Calculated properties

## ordered In0.5Ga0.5S0.5Se0.5 in R3m, #160, -1.6% (0001) biaxial strain
GW (G0W0@r2SCAN) results
calculated band gap: 2.2 eV

## rock-salt SnTe, under uniaxial strain of -0.8% in the [001] direction
r2SCAN meta-GGA results
remark: doubtful: the gap is so narrow that the bands may be crossed or inverted
calculated band gap: 0.1 eV
experiment: unstrained SnTe (NaCl type, Fm-3m): band gap 0.18 eV (at L)

## ordered Ga0.5Al0.5N in P63mc, #186
B1WC results
calculated band gap: 3.8 eV

## ordered ZrTe0.5Se0.5 in P-6m2, #187
HSE06 hybrid DFT results
calculated band gap: 0.0 eV

## ZnPbTi4N2 in P-6m2
r2SCAN meta-GGA results
calculated band gap: 0.0 eV

## Ba2Au6Tl5In in Pm, #6
r2SCAN+D4 results
calculated band gap: 0.0 eV

## BaAl2O4 in P6322
GGA-PBEsol results
calculated band gap: 3.9 eV
experiment: BaAl2O4 (P63): band gap 5.8 eV (approximate)

## ZrSi4C5 in P3m1, #156
GW (G0W0@r2SCAN) results
calculated band gap: 1.6 eV

## C14H4I6N4 in P-1, #2
rVV10 results
calculated band gap: 1.2 eV

## GaB5N3Sb3 in Cm, #8
HSE06 hybrid DFT results
calculated band gap: 0.0 eV

## TiRu5Al4 in P4/mmm, #123, external pressure of 10 GPa
AM05 results
calculated band gap: 0.0 eV

## FeC4O4 in Ibam, #72, under uniaxial strain of -1% in the [100] direction
r2SCAN+rVV10 results
calculated band gap: 2.3 eV

## BaHg4Sb2 in C2/m, #12
HSE06 hybrid DFT results
calculated band gap: 0.0 eV

## Pt5Al7 in Amm2, #38
DFT-LDA results
calculated band gap: 0.0 eV

## KInCl3 in R3, #146
HSE06 hybrid DFT results
calculated band gap: 3.3 eV

## HfTi2SiO8 in Pmmn
AM05 results
calculated band gap: 1.7 eV

## Hf2ZrMoN2 in Amm2, #38, keeping the Hf2TiMoN2 lattice
r2SCAN meta-GGA results
calculated band gap: 0.0 eV

## InBi3STe5 in Cm, #8
HSE06 hybrid DFT results
calculated band gap: 1.3 eV

## AsSe2 in C2/m, #12, external pressure of 4 GPa
ωB97X results
calculated band gap: 4.9 eV

## VSn2PtSe8 in P3m1, +1.6% uniaxial strain along [0001], other dimensions held
rVV10 results
calculated band gap: 0.0 eV

## BaHgSn in P63/mmc, #194
r2SCAN meta-GGA results
calculated band gap: 0.0 eV

## TiAuAl in P63/mmc, +1.5% biaxial strain in the (10-10) plane, other dimensions held
HSE06 hybrid DFT results
calculated band gap: 0.0 eV

## In2Ga2BAs5 in Cm, #8
AM05 results
calculated band gap: 0.2 eV

## LaAlF6 in Fm-3m, #225, uniaxially strained by +2% along [110], zero transverse strain
DD-RSH-CAM results
calculated band gap: 14.0 eV